Computed values

Formula & Symmetry & System & Functional & net μ$_{spin}$ per cell [μB] & Largest on-site spin moment [μB] \\
\hline
Rb3NiO2 & P41212 & neutral Rb vacancy (4-fold site), 24-atom cell & r2SCAN+rVV10 & 5 & 1.072 \\